{"compound": "rutile (TiO2)", "system": "Co on the Ti site, charge +2, spin 3/2, about Cs symmetry", "method": "r²SCAN on HSE06 geometries", "remark": "a lower, rearranged state exists", "summed spin population Σρ(Co) [electrons]": 0.74, "summed spin population Σρ(O) [electrons]": 2.39, "summed spin population Σρ(Ti) [electrons]": -0.13}